{"compound": "tetragonal HfRh2Ge", "space_group": "I4/mmm", "system": "(101) facet", "method": "DFT (r2SCAN)", "electron work function [eV]": 4.74}